DFT results

With PBE+D3, we obtain for hexagonal In$_2$GaAlO$_6$ (No. 187) a mean electron mass of 0.24 m_e.
Calculations on Pb2LaTaO6 (C2/m) with DFT (PBEsol) yield a mean electron mass of 0.36 m_e.
With DFT (PBEsol), we obtain for polar orthorhombic ZrO$_2$ (+2% isotropic strain within the (100) plane) (remark: doubtful) a mean electron mass of 1.59 m_e.
With PBE+D4, we obtain for monoclinic MgCd$_2$ZnO$_4$ (No. 6) (+0.8% isotropic strain within the (100) plane) a mean electron mass of 0.14 m_e.
Calculations on rhombohedral NaLi$_6$BiO$_6$ (No. 166) with DFT (PBEsol) yield a mean electron mass of 0.46 m_e.
With DFT (PBEsol), we obtain for cubic RbKPtI$_6$ (No. 216) (+0.75% strain applied along the [111] axis) (remark: doubtful: the gap is so narrow that the bands may be inverted) a mean electron mass of 0.28 m_e.
With PW91, we obtain for Pb2SnCd2Se5 (R3m) (remark: doubtful) a mean electron mass of 0.18 m_e.
With LAK, we obtain for BaPbTiSnO6 (Aem2) (remark: doubtful) a mean electron mass of 2.15 m_e.